formula, space group, case, method, "electronic permittivity, as AMSET was given it"
tetragonal TaCu2AgTe4, P-42m, "temperature: 600, bands: hse06, carriers: electrons, doping: 19", perturbation theory (r2SCAN), 7.7
rhombohedral Ce3La7Ca3N13, R3, "temperature: 600, bands: hse06, carriers: electrons, doping: 19", perturbation theory (r2SCAN), 9.0
trigonal Sc3Cu2AgSe6, P31m, "temperature: 900, bands: hse06, carriers: holes, doping: 19", perturbation theory (r2SCAN), 9.9
monoclinic ordered Mg0.25Cd0.25Zn0.5Sb, P21, "temperature: 900, bands: hse06, carriers: holes, doping: 19", perturbation theory (r2SCAN), 18.6
monoclinic ordered W0.5Mo0.5O3, Pc, "temperature: 900, bands: hse06, carriers: electrons, doping: 19", perturbation theory (r2SCAN), 5.4
rhombohedral GeSbTe3, R-3, "temperature: 600, bands: hse06, carriers: holes, doping: 19", perturbation theory (r2SCAN), 18.3
tetragonal In8Sc2O11, I4/m, "temperature: 900, bands: hse06, carriers: electrons, doping: 19", perturbation theory (r2SCAN), 4.6
tetragonal CuTlO, I-4m2, "temperature: 600, bands: hse06, carriers: holes, doping: 19", perturbation theory (r2SCAN+U), 7.4